Calculated properties

At the HISS level, a substitutional Na impurity in C (Fd-3m) (total spin moment of 2 μB in the +1 charge state and 3 μB in the 0 charge state, with a metastable structure in the +1 charge state) (remark: may be a broken-symmetry spin state; such values missed their lab check) shows an E_rel (q = +1, from the q = 0 geometry) of 0.07 eV, a S_HR in charge state +1, from the geometry of charge state 0 of 0.75, an accepting-mode phonon energy ħΩ for charge state +1, along the +1/0 configuration coordinate of 87 meV, an E_rel (q = 0, from the q = +1 geometry) of 0.06 eV, a S_HR in charge state 0, from the geometry of charge state +1 of 0.72 and an accepting-mode phonon energy ħΩ for charge state 0, along the +1/0 configuration coordinate of 85 meV.

According to r2SCAN ΔSCF on r2SCAN+rVV10 geometries, a C atom (bonded to 3 H and N; one of 2 alike) of intact adsorbed SiMe3(NMe2) on pristine β-Ga2O3(010) (at a coverage of 0.73/nm²) (remark: not checked against measurements; the surface is metastable, as it has a lower form) has a ΔBE(C 1s) vs. C bonded to 3 H and 1 N in Me3SiNMe2(g) of 0.44 eV, an initial-state C 1s CLS (ref.: C bonded to 3 H and N in gas-phase DMATMS) of 1.60 eV and a C 1s final-state shift relative to C bonded to 3 H and N in gas-phase DMATMS of -1.16 eV.